Computed values

| compound | space group | system | method | remark | result |
|---|---|---|---|---|---|
| niobium trialuminide | I4/mmm, #139 | La diffusion via vacancies, substitutional on the Al site, paired with V_Al | PBEsol on r2SCAN geometries | the same calculation in r2SCAN missed its lab check | activation energy of diffusion at a fixed vacancy concentration 1.38 eV |
| FeNi | P4/mmm, #123 | (001) surface plane, L1_0 17.7 Å slab relaxed in a (1×1) surface cell, cut across a 1.77 Å interplanar gap, Fe-terminated side (opposite side Ni-terminated), Ni site 1.74 Å beneath the outermost atom | PBEsol | - | vertical shift from the bulk lattice site (positive towards the vacuum) 0.01 Å; lateral atomic relaxation from the bulk-truncated position 0.00 Å; Bader charge -0.24 e; shortest nickel-iron distance 2.465 Å; local magnetic moment 0.69 μ_B |
| Si (001) (2×1 phase, H-capped elsewhere) | - | band of the Si-Ge stretch of GeH3 bonded to Si (mixed with the motion of the slab's own bonds; one mode per cell) at the reacting site after the step Ge2H6(g) → GeH3* + GeH3* (at the two atoms of one dimer (bare Si and bare Ge)), supercell cross-section 2.4 nm² | r2SCAN+rVV10 | the product may have lower forms; less sure, as it couples to atoms that were held | weight of the assigned motion in the band 63 % |
| gallium zinc oxide (amorphous, 2 Ga per 1 Zn) | - | O atom (neighbours Ga at 1.82 Å (which has 4 O), Zn at 1.88 Å (4 O), Zn at 1.97 Å (4 O)), defect-free, melt-quenched sample 1, broadened by 1 eV, energy scale aligned to the experimental peak of ZnO | r2SCAN with a full core hole | such values missed their lab check; a learned potential made the glass | O K-edge onset energy (σ = 0.25 Mb) 531.91 eV; O K-edge XAS centroid (528–548 eV) 538.82 eV; oxygen K-edge absorption peak energy (1st of 3 peaks) 535.0 eV; O K-edge photoabsorption peak location (no. 2 of 3) 537.2 eV; energy of the 3rd of 3 peaks in the O K-edge XAS spectrum 542.7 eV |
| the aqueous cleavage of the Si-H bond of SiH3-H by HF with H3O⁺ | - | 3 further explicit waters, etchant at 1 mol/L, its parts already together, direct path with no adduct | DLPNO-CCSD(T)/CBS//B3LYP-D4 plus ωB97M-V/SMD solvation | this method missed its lab check | ΔG‡ at 25 °C (maximum rise in G from the reactants or any prior minimum) 104.5 kJ mol⁻¹; base-10 logarithm of the per-bond Eyring rate in s⁻¹ at 25 °C and a pre-associated etchant concentration of 1 mol L⁻¹ -5.5 |
| Ga_Si near the interface of an a-SiO2 layer on a-InGaZnO4 (model #2) | - | 5.7 Å from interface 1 in a-SiO2, coordinated by 4 O | HISS | one site in one model; the same calculation in HSE06 missed its lab check | ε(0/-1) − E_VBM, a-InGaZnO4 0.72 eV |
| ionizing electron–Cr(CO)5(N2) collision in the gas phase that yields the Cr(CO)4(N2) cation, a neutral CO fragment and 2 free electrons | - | - | B2GP-PLYP-D3(BJ)//ωB97X-D3(BJ) | this method's mean absolute error is over its lab check's limit; the double hybrid and the other functionals disagree; a ground state's spin is unsure; spin-contaminated | 0 K thermochemical threshold energy 10.70 eV |
| indium zinc oxide (amorphous, 1 In per 1 Zn) | - | O atom (neighbours Zn at 2.02 Å (which has 4 O), In at 2.12 Å (5 O), In at 2.16 Å (5 O), Zn at 2.26 Å (4 O); 1.61 Å from the defect) at an O vacancy (charge +2; the missing O was bonded to 2 In and 2 Zn; nearest metals Zn at 2.1 Å, Zn at 2.2 Å, In at 2.3 Å, In at 2.8 Å and In at 3.3 Å) | HSE06 on r2SCAN geometries | such values missed their lab check; a learned potential made the glass; the sign means little, as η is near 1 | ¹⁷O QCC (C_Q) 3.13 MHz; asymmetry ηQ of the quadrupole coupling tensor 0.97 |
| clean m-ZrO2(-111) | - | F atom (bonded to C; one of 3 alike) of intact adsorbed CF4, coverage 0.75 × 10¹⁴ cm⁻² | HSE06 ΔSCF on r2SCAN+rVV10 geometries | not checked against measurements | ΔBE(F 1s) vs. F bonded to C in CF4(g) -0.24 eV |
| indium gallium oxide (amorphous, 1 In per 2 Ga) | - | O atom (neighbours Ga at 1.87 Å (which has 5 O), Ga at 2.06 Å (5 O), In at 2.24 Å (5 O), In at 2.51 Å (6 O)), undefected host, quenched structure no. 5 | r2SCAN ΔSCF | not checked against measurements; a learned potential made the glass | core-electron binding energy shift ΔCEBE of O 1s from the O mean in the defect-free film -0.24 eV |
| the intermediate in the aqueous cleavage of the Si-O bond of Si(OH)2-O in the ring Si(OH)2O(SiH2O)4 (a cluster model of SiO2) by H2PO4⁻ | - | 3 further explicit waters, etchant at 1 mol/L, associative path; at this point: adduct | ωB97M-V/SMD//B3LYP-D4 | - | WBI(Si–O_leaving) 0.54; intrinsic atomic orbital partial charge on the central silicon atom 1.86 e; partial charge on the leaving oxygen from intrinsic atomic orbital analysis -1.01 e |
| gas-phase conversion of WO2(OH)Cl to WO2(OH)2 via protonolysis by H2O with release of HCl | - | - | transition-state theory with Eckart tunneling on PBE0-D3(BJ)//ωB97X-D3(BJ) | the same calculation in ωB97M-V missed its lab check on rates | log₁₀ of the second-order rate constant (cm³ molecule⁻¹ s⁻¹) in the infinite-pressure limit at 100 °C -18.9; log₁₀ of the second-order rate constant (cm³ molecule⁻¹ s⁻¹) in the infinite-pressure limit at 200 °C -17.9; log₁₀ of the second-order rate constant (cm³ molecule⁻¹ s⁻¹) in the infinite-pressure limit at 300 °C -17.1; log₁₀ of the second-order rate constant (cm³ molecule⁻¹ s⁻¹) in the infinite-pressure limit at 400 °C -16.5 |
| hafnium silicate | I41/amd, #141 | Ge at the Hf position, charge +1, spin 1/2, about C1 symmetry, nucleus: O with 1 Si at 1.67 Å and 1 Hf at 2.16 Å, with the most spin | HSE06 | - | ¹⁷O HFC principal value Aii (lowest in magnitude) 66.0 MHz; principal component of A(¹⁷O) with the second-largest magnitude 67.0 MHz; oxygen-17 hyperfine interaction tensor eigenvalue farthest from zero -278 MHz; core contribution to the ¹⁷O Fermi contact term 96.6 MHz |
| Ge(111), with one H on each top Ge atom | - | band of the Ge-Si stretch of Si bonded to three C and Ge (mixed with the skeletal bend at Si bonded to three C and Ge; one mode per cell) at the reacting site after the step Ge-H* + SiMe3(NMe2) → Ge-SiMe3* + HNMe2, 1.2 nm² cell | r2SCAN+rVV10 | the product may have lower forms | average bond length for the stretching mode 2.411 Å; Cartesian harmonic force constant k coupling the two atoms along their bond 7.5 eV/Å²; weight of the assigned motion in the band 61 % |
| Rh in place of one Si atom 0.4 Å below the Si-terminated TaSi2(10-12) surface | - | - | BEEF-vdW on rescaled rev-vdW-DF2 geometries | the same calculation in rev-vdW-DF2 missed its lab check on pure metals | substitution energy of Rh for Si relative to bulk Rh and bulk Si 0.52 eV; energy of the impurity at this site relative to the same kind of site 4.2 Å deep (negative means more stable here) -0.65 eV |
| bare Cu(100) | - | reaction MoCl5 → MoCl4* + Cl* (dissociative adsorption), 1.01 nm² cell | r2SCAN+rVV10 | not checked against measurements | binding energy before reaction (negative if bound) -4.45 eV; E_rxn (product vs. separated reactants) -4.91 eV |
| A-lanthanum oxide | - | Y at the La position paired with Hf at the La position, charge 0, spin 1/2, about C1 symmetry, nucleus: La with 7 O at 2.34 to 2.67 Å, 6.59 Å from the atom with the most spin | DD-PBE0 on HSE06 geometries | the isotropic part lacks core polarization | isotropic part of the ¹³⁹La hyperfine tensor 19.3 MHz; anisotropic HF constant b of ¹³⁹La (defined by A∥ = a + 2b) -0.46 MHz |
| amorphous indium gallium zinc oxide with an atomic ratio of In:Ga:Zn = 1:4:1 | - | Zn atom (bonded to 5 O; 3.80 Å from the defect) at interstitial H (charge +1; as a hydroxyl; nearest metals Zn at 2.5 Å, Ga at 2.5 Å, Ga at 2.6 Å, Zn at 2.6 Å and Ga at 2.7 Å) | HSE06 on r2SCAN geometries | such values missed their lab check; a learned potential made the glass; the sign means little, as η is near 1 | ⁶⁷Zn quadrupolar coupling constant C_Q 10.9 MHz |
| gaseous HOI | - | name: hypoiodous acid | binary-encounter-Bethe (BEB) theory on G0W0 levels//ωB97X-D3(BJ) | not checked against measurements | Maxwellian electron-impact ionization rate coefficient at Te = 2 eV 2.8e-16 m³/s; Maxwellian electron-impact ionization rate coefficient at Te = 3 eV 2.1e-15 m³/s; Maxwellian electron-impact ionization rate coefficient at Te = 5 eV 1.2e-14 m³/s; Maxwellian electron-impact ionization rate coefficient at Te = 10 eV 5.6e-14 m³/s |
| the reaction Mo((CH3)3CN)2(N(CH3)2)2(g) + 2 SiH3CH3(g) → MoSi2(s) + 2 (CH3)3CNH2(g) + 2 CH3NCH2(g) + C2H4(g) + 3 H2(g) | - | - | r2SCAN+rVV10//rev-vdW-DF2 | this method missed its lab check, putting depositions too far uphill | ΔE_rxn (electronic) 1.10 eV; Gibbs reaction energy at 200 °C, all gases at 1 bar each -2.18 eV; Gibbs reaction energy at 300 °C, all gases at 1 bar each -2.81 eV; Gibbs reaction energy at 400 °C, all gases at 1 bar each -3.45 eV |
| indium gallium oxide (amorphous, 1 In per 1 Ga) | - | Ga atom (bonded to 5 O at 1.84 to 2.01 Å), undefected host, quenched structure no. 6 | HSE06 on r2SCAN geometries | such values missed their lab check; a learned potential made the glass; the sign means little, as η is near 1 | quadrupole interaction constant C_Q of the ⁷¹Ga nucleus -14.6 MHz |
| the reaction CH3C(O)CHC(CH2)O* → CH2C(O)CHC(CH2)O* + H* on Rh(100) | - | - | harmonic transition-state theory on rev-vdW-DF2 | this method missed its lab check on barriers | lg(k_fwd/s⁻¹) at 200 °C 11.3; lg(k_fwd/s⁻¹) at 300 °C 11.6; lg(k_fwd/s⁻¹) at 400 °C 11.8; 300 °C reverse rate constant per site at unit coverages, log10(k/s⁻¹) 6.8 |
| gas-phase conversion of B(CH3)(OH)2 to B(OH)3 via protonolysis by H2O with release of CH4 | - | - | PBE0-D3(BJ)//ωB97X-D3(BJ) | the same calculation in ωB97M-V missed its lab check on activation energies | activation enthalpy ΔH‡ at 298 K for the singlet pathway from isolated reactants 136.8 kJ mol⁻¹ |
| free-standing ZrO2 slab (parent phase: monoclinic P21/c, orientation: (001), cation layers: 6) | - | 2x1 cell, bare film, Y-doped at 1 Zr sites with 1 interstitial H, cell area 54 Å², dopants in the central layers | LDA on r2SCAN+rVV10 geometries | not checked against measurements | doping energy with bixbyite Y2O3 and H2O as reservoirs and monoclinic ZrO2 as product phase -0.360 eV per Y; magnitude of the doping-induced change in the vacuum-level step 0.03 eV |
| β-silicon nitride | - | vacancy on the N sublattice paired with Hf at the Si position, N site surrounded by 3 Si atoms averaging 1.73 Å away, m_tot(q = +1) = 0 μB, m_tot(q = 0) = 1 μB | HSE06 | - | ε(+/0) − Ev 2.15 eV; Ec − ε(+/0) 3.62 eV |
| product complex of the gas-phase abstraction Al(CH3CH(CH3)O)(CH3)2 + NH2 → Al(CH3CH(CH3)O)(CH2)(CH3) + NH3 | - | multiplicity = 2 | ωB97M-V//ωB97X-D3(BJ) | not checked against measurements | ΔH_298 with respect to the isolated reactants -128.1 kJ mol⁻¹ |
| gallium zinc oxide (amorphous, 1 Ga per 5 Zn) | - | Zn atom (bonded to 5 O; 3.17 Å from the defect) at an O vacancy with one H 2.4 Å away (charge -1; as H on metal; the missing O was bonded to 4 Zn; the metals nearest to the vacant site are Zn at 1.6 Å, Zn at 1.6 Å, Zn at 1.8 Å, Zn at 2.3 Å and Zn at 3.2 Å) | LAK on r2SCAN geometries | such values missed their lab check; a learned potential made the glass; the structure isn't a minimum in HSE06; it may ionize in a larger cell; metals trap two of the electrons, and in HSE06 such forms are almost never as stable as charge +1 | ⁶⁷Zn quadrupolar coupling constant C_Q -9.5 MHz |
| Ga on As's site near the interface of HfO2 on GaAs(110) | - | 3.1 Å into the GaAs from interface 1, the upper (110) face of GaAs against HfO2, at a site bonded to 4 Ga | HISS | one site in one model; includes a wider rearrangement of the stack; not converged with the cell's size; the same calculation in HSE06 missed its lab check | U_eff = E(q+1) + E(q−1) − 2E(q) at q = +1 -0.13 eV |
| SiH3 on Si-terminated Mo3Si(110) with 17.7 preadsorbed Si atoms per nm² | - | cell cross-section 1.35 nm^2 | rev-vdW-DF2 | this method missed its lab check on clean surfaces; the search may have missed a lower arrangement of the layer | formation energy relative to SiH4(g) and H2(g) -0.54 eV; ΔΔE_ads vs. clean surface (positive = weaker binding) 0.64 eV |
| gas-phase reaction Ru(EtCp)(dmpd) + Si(NH2)4 → Ru(EtCp)(NH2) + Si(NH2)3(CH(C(CH2)(CH3))2) | - | second reactant: a molecular model of an amino group; surface modeled: silicon nitride; dmpd: 2,4-dimethylpentadienyl | ωB97X-D3(BJ) | - | d(Ru-C) for the reacting bond of reactant 1 2.13 Å; MBO(Ru–C) for the reacting bond in the first reactant 2.96; atomic charge of Ru in the first reactant from Hirshfeld population analysis 0.34 e; length of the reacting Si–N bond in the second reactant 1.72 Å; Mayer bond index for the Si-N bond that reacts in the second reactant 1.18; Hirshfeld (stockholder) charge of silicon in the second reactant 0.46 e |
| the gas-phase dissociative electron attachment e⁻ + RhCp(vtms) → RhCp⁻ + SiMe3(vinyl) | - | vtms: vinyltrimethylsilane | PBE0-D3(BJ)//ωB97X-D3(BJ) | not checked against measurements | 0 K thermochemical threshold energy 1.67 eV |
| bixbyite scandium oxide | - | migration of the N interstitial, path: the lowest for long-range travel, charge +3 | HSE06 | a rival form or path lies close; not checked against measurements | lowest principal value of the elastic dipole difference, saddle point minus orientation-averaged ground state (positive = expansive) -8.0 eV; intermediate principal value of the saddle-point elastic dipole tensor relative to the orientation-averaged ground state (positive = expansive) -3.9 eV; max. principal value of the migration dipole tensor, transition state minus orientational average of the ground state (> 0 for expansion) 2.7 eV |